First-principles data

bare Ru(0001), F atom (in F3S; bonded to S; F-S 1.69 Å) of reacted SF4 (split into F3S (on Ru) and F (on Ru)), coverage 0.99 per nm² by r²SCAN ΔSCF on r²SCAN+rVV10 geometries (remark: not checked against measurements; other products may be lower) -> F 1s BE shift (adsorbate-free surface's work function added, ref. average of the inequivalent S-bonded F atoms in SF₄ gas) -5.21 eV, initial-state part of the F 1s shift (relative to F bonded to S in gaseous SF4, the mean over its unlike such atoms, after adding the adsorbate-free surface's work function) -1.71 eV, final-state (screening) part of the F 1s shift (relative to F bonded to S in gaseous SF4, the mean over its unlike such atoms, after adding the adsorbate-free surface's work function) -3.50 eV
isolated Y atom on substrate-free 1H-MoS₂ single layer with a same-side S vacancy pair on nearest-neighbour sites of the upper face, at the transition state for crossing the sheet by r²SCAN+rVV10 (remark: the top is a crossing of two electronic states) -> out-of-plane position relative to the sheet centre plane -0.03 Å, q_Bader(Y) 1.61 e, μ_Y (Hirshfeld) 0.10 μ_B, total magnetization 1 μ_B, shortest Y-S distance 2.56 Å, shortest Y-Mo distance 2.74 Å
CH₃C* decomposition to CH₂C* + H* over Mo/N-terminated β-Mo₂N(001) by harmonic transition-state theory on RPBE//rev-vdW-DF2 -> log10 of the forward rate constant in s⁻¹ at 200 °C 9.7, log10 of the forward rate constant in s⁻¹ at 300 °C 10.3, log10 of the forward rate constant in s⁻¹ at 400 °C 10.7, log₁₀(k_−1/s⁻¹), reverse step, per site with θ = 1 for each reacting adsorbate, T = 300 °C 8.0
Cu₄SrAs₂ (R3̄m, no. 166), structure optimized with r2SCAN by LAK -> v_F (Fermi-surface average) 5.45 ×10⁵ m/s
reaction 4 [Al(N(CH3)2)3]2(g) + RuCl2(CO)3(g) → RuAl6(s) + 2 AlCl(g) + 12 HN(CH3)2(g) + 12 CH3NCH2(g) + 3 CO(g) by ωB97M(2) with measured sublimation enthalpies and rev-vdW-DF2's formation energy of the solid (remark: the same calculation in ωB97M-V missed its lab check) -> 298 K reaction enthalpy 28.85 eV
diamond cubic silicon, substitutional As dopant next to interstitial O, charge +1, Cs symmetry, local vibrational mode: the highest of 2, an asymmetric Si-O-Si stretch by RPBE at r²SCAN's lattice -> harmonic vibrational frequency (64-site supercell, single k-point) 1076 cm-1
C-for-O substitution near the interface of a-SiO₂ capping a-InGaZnO₄ (model 2), 6.6 Å into the a-InGaZnO₄ from interface 1 by HSE06 (remark: one site in one model; one charge is only metastable; the glass itself may hold the carrier; includes a wider rearrangement of the stack; an unsure charge correction; this method missed its lab check) -> (+4/-2) charge transition level above the VBM of amorphous InGaZnO₄ 2.65 eV
shorted Hf₀.₅Zr₀.₅O₂-based FeCAP (Pca21 phase, (001) orientation) with CoSi₂(001) electrodes terminated by silicon, 8 cation planes thick, ordered alloy, fluorite-type CoSi2 strained to fit the film, abrupt single-domain model, polarization counted from cubic fluorite, with 1 O removed for each outermost cation at its top interface, polarized toward the top interface by TASK on r²SCAN+rVV10 geometries (remark: not checked against measurements; the electrode is strained by up to 5.1%) -> change in electron barrier height at the top interface relative to the stoichiometric interface -1.42 eV